First-principles data

Lu3AlO6 (Cmc21), +2.4% biaxial strain in the (100) plane | HSE06 | maximum first-shell Lu–neighbour separation r_max: 2.558 Å | strain perpendicular to the (100) plane: -1.179 %